C14H13IN2PdS [P-1] / r²SCAN+rVV10 / formation energy: 0.02 eV per atom
Ba5S4I [C2/m] / r²SCAN+rVV10 / formation energy: -2.28 eV per atom
Cr5RbTe8 [C2/m] / r²SCAN+rVV10 / formation energy: -0.57 eV per atom
MoAmEu2O6 [P-1] / r²SCAN+U / formation energy: -2.93 eV per atom
Pt2Ca2Si [C2/c] / DFT-r2SCAN / formation energy: -1.08 eV per atom
NbZrLaN3 [P2_1/m] / DFT-r2SCAN / formation energy: -1.61 eV per atom
RuNiTeO6 [P-31c] / r²SCAN+U / formation energy: -1.17 eV per atom
Gd2(C2O4)(HPO3)2·4H2O [P-1] / DFT-r2SCAN / formation energy: -1.78 eV per atom